DFT results

crystal; symmetry; case; functional; remark; result
HfRuI6; P-31m; biaxially strained by +1.5% in the (0001) plane, cell otherwise fixed; r2SCAN+D3(BJ); -; "energy difference ΔE with respect to the unstrained lattice 1.194 meV/atom; direction-averaged in-plane stress σip (positive for tension) 0.319 GPa"
Al2BiSe; R-3m; -; rev-vdW-DF2; -; cell volume per atom 23.9 Å³ per atom
CaPbSe2; P4/mmm; -; WC; -; heat of formation -1.38 eV/atom
ordered MgSe0.125Te0.875; P3m1; -; rVV10; doubtful: it includes the strain energy of another functional's geometry; heat of formation -0.90 eV/atom